Simulation summary

With HSE06, we obtain for a (111) slab of cubic La6In2N [Fm-3m, no. 225] (11.6 Å film) a computed E_gap of 0.00 eV.
With HSE06, we obtain for Ba2AgSbO6 [I4/m] a computed E_gap of 2.07 eV.